According to r²SCAN, Ruddlesden–Popper Ti$_{3}$Ag$_{2}$La$_{2}$O$_{10}$ (remark: has imaginary modes) has a most imaginary phonon frequency of -197 cm-1 and a highest phonon frequency of 881 cm-1.
According to r²SCAN, Cr$_{5}$InS$_{8}$ (C2/m) (remark: has imaginary modes) has a most imaginary phonon frequency of -45 cm-1, a highest phonon frequency of 389 cm-1 and a highest longitudinal phonon frequency at gamma of 384 cm-1.
At the r²SCAN+rVV10 level, P$_{2}$TeO$_{6}$F$_{2}$ (P$\bar{3}$) (remark: has imaginary modes) shows a most imaginary phonon frequency of -96 cm-1, a highest phonon frequency of 1200 cm-1 and a highest longitudinal phonon frequency at gamma of 1182 cm-1.